First-principles data

Rh2B [Pnma, orthorhombic], (010) slab, slab thickness = 5.7 Å / vdW-DF-cx / density of states N(E) averaged over approximately EF ± 0.2 eV: 1.120 states/eV per atom
La2TaIr3Si4 [P-4m2, tetragonal], Nb_Ta, sublattice concentration 1/4 / hybrid DFT (HSE06) / density of states N(E) averaged over approximately EF ± 0.4 eV: 0.465 states/eV per atom
ordered In0.625Al0.375P0.25As0.75 [Cm, monoclinic], Te_P (next to 2 Al and 2 In), sublattice concentration 1/4 / DFT-PBEsol / computed largest energy gap near the Fermi level: 0.313 eV / computed occupied-unoccupied gap: 0.000 eV
RuSn3Pb5 [Amm2] / DFT-PBEsol / K0: 53 GPa
RuRh [P-3m1, trigonal], (0001) slab, slab thickness = 17.1 Å / PBEsol+DMFT / maximum PM-phase persistent d-shell moment: 0.175 Bohr magnetons / max. d-shell μ_inst: 1.603 Bohr magnetons / effective mass enhancement: 1.232
LaPdBi2 [P4/nmm, tetragonal], (100) slab, slab thickness = 9.3 Å / hybrid DFT (HSE06) / computed bandgap energy: 0.0 eV
CaZrO3 [R3c, rhombohedral], (11-20) slab, slab thickness = 11.3 Å / HSEsol / CBM depth below vacuum: 1.7 eV
CoCuAl2 [Fm-3m, cubic], (110) slab, slab thickness = 6.1 Å / DFT (LDA) / density of states N(E) averaged over approximately EF ± 0.2 eV: 0.590 states/eV per atom